DFT results

- ZrWS4 [Pc]: r²SCAN lattice constant a 6.098 Å, lattice constant b 6.071 Å, lattice constant c 6.381 Å, β of the conventional cell 100.9 °
- Ga3Al2P2As3 [R3m], (11-20) surface, 4.0 Å film: GGA-PBE electron affinity 3.66 eV